First-principles data

r²SCAN+D3(BJ) gives Zr3TaSi4Te4 (I4mm) a density of 6.785 g/cm³, a mean distance to the nearest neighbour of 2.735 Å, a lattice constant a of 5.130 Å, a lattice constant c of 20.03 Å, a mean distance from Ta to its 8 nearest neighbours of 2.803 Å and a mean distance from Zr to its 8 nearest neighbours of 2.847 Å. DFT-HSE06 predicts that Ba2 O6 Ti1 Zr1 (Amm2) has a density of 6.058 g/cm³, a mean distance to the nearest neighbour of 2.121 Å, a lattice constant a of 8.084 Å, a lattice constant b of 5.859 Å, a lattice constant c of 5.900 Å and a mean distance from the Zr site to its 6 nearest neighbours of 2.091 Å.